Simulation summary

1. amorphous SiO2 with 4.1 OH per nm², reaction O-H* + Si2Cl6 → O-Si(SiCl3)Cl2* + HCl at a full inhibitor layer of (dimethylamino)trimethylsilane (bound by SiMe3(NMe2) + H* → SiC3H9* + C2H7N; 2.8 per nm²), less one molecule per cell,, 1.45 nm² cell: optB88-vdW//r²SCAN+rVV10 (remark: not checked against measurements; one patch of a glass that a learned potential made; the slab has a lower form) transition-state energy (relative to the separated reactants) 0.48 eV, activation barrier (from the adsorbed state) 1.29 eV, shift of the transition-state energy by the inhibitor (inhibited less uninhibited surface, each at its best site) 0.61 eV, reaction energy (from the separated reactants to the adsorbed products) -0.44 eV, reaction energy (from the separated reactants to the separated products) -0.08 eV